{"compound": "rhombohedral In₄Al₃As₄P₃", "space_group": "R3m, rhombohedral", "system": "at p = 6 GPa", "method": "DFT-r2SCAN", "hole effective mass m_h* harmonically averaged over directions [m_e]": 0.251}
{"compound": "monoclinic LaYRu₂CSi₂", "space_group": "Cm, monoclinic", "method": "HSE12", "computed VBM–CBM gap [eV]": 0.00}